Computed values

## Ca2PdPtH6 (space group Fm-3m)
r2SCAN meta-GGA results
nearest neighbours (Pt–H): 1.82 Å
nearest neighbours (Pd–H): 1.89 Å
nearest neighbours (Ca–H): 2.62 Å

## GaPt$_{4}$MgSc$_{2}$ (space group P4/mmm)
r2SCAN meta-GGA results
nearest neighbours (Pt–Ga): 2.77 Å
nearest neighbours (Sc–Pt): 2.77 Å
nearest neighbours (Mg–Pt): 2.78 Å

## RbNa3Ca4Cl12 (space group Im-3)
r2SCAN+rVV10 results
nearest neighbours (Ca–Cl): 2.71 Å
nearest neighbours (Na–Cl): 2.73 Å
nearest neighbours (Rb–Cl): 3.63 Å

## CuPdHfSi$_{2}$ (space group I-4m2)
r2SCAN meta-GGA results
nearest neighbours (Si–Si): 2.27 Å
nearest neighbours (Cu–Si): 2.39 Å
nearest neighbours (Pd–Si): 2.39 Å
nearest neighbours (Hf–Si): 2.90 Å